Computed values

| Crystal | Space group | Functional | Remark | Formation energy per atom [eV per atom] |
|---|---|---|---|---|
| Na3Ag3Sb2 | R-3m | DFT (PBEsol) | - | -0.24 |
| In₈N₂AsP₃Sb₂ | C2 | DFT-LDA | doubtful: it includes the strain energy of another functional's geometry | -0.09 |